Simulation summary

Within HSE06, mercuric tellurite in P1̄ is found to have a calculated VBM–CBM gap of 3.6 eV. TaMg₂Cu₃O₆ in C2/m was studied in r2SCAN, where its crystal density equals 6.08 g/cm^3, its decomposition energy (negative if stable) equals 22 meV atom⁻¹ and its energy of cohesion equals 5.44 eV/atom. Within HSE06+D3, CsSiBr₃ in R3m is found to have an E_form of -1.1 eV/atom. The (111) facet of AlPtCu₂ in I4̄m2 was studied in r²SCAN+rVV10, where its surface energy σ equals 2.0 J m-2. The (111) facet of InPt₅Si in P4/mmm was studied in r2SCAN, where its surface energy σ equals 1.7 J m-2. The (011̄8) facet of Ru₄WZrLu₂ in R3̄m was studied in r2SCAN, where its WF equals 4.0 eV. Within r²SCAN+rVV10, In₂Zr₂Si₃Te in Cmcm is found to have a bulk elastic modulus of 74 GPa. ZnNb35O36 in Pmmm was studied in r2SCAN, where its modulus of rigidity equals 151 GPa and its Young's modulus equals 378 GPa. When MoO3 (Pnma) is measured, the formation enthalpy is -745 kJ/mol (orthorhombic, 298 K). Within r²SCAN+rVV10, α-MoO3 in Pnma is found to have an E_form of -2.1 eV/atom. Hf₄Ge₂N₃ in P3̄m1 was studied in r2SCAN, where its E_form equals -1.3 eV/atom. Within r²SCAN+rVV10, BiFeS3 in Pcca is found to have a max. atomic moment of 3.42 μ_B, a saturation magnetisation μ_0M_s of 0.00 T and an energy change from FM to the most stable non-FM ordering of -295 meV per magnetic atom. The (001) facet of Be₄CsP₃ in P4/mmm was studied in r2SCAN, where its surface energy σ equals 0.3 J m-2.